First-principles data

At the rVV10 level, a neutral vacancy on the Li sublattice (V$_\text{Li}$) (site 2 of 3) in Li$_{5}$Tl$_{2}$ (#166) (supercell size: 28 atoms) shows an electronic density of states near the Fermi level (within about 0.4 eV) of 0.374 states/eV per atom.